DFT results

According to HISS, CoAu3Al6 [#156] has an average DOS within approximately ±0.4 eV of the Fermi level of 0.165 states/eV per atom.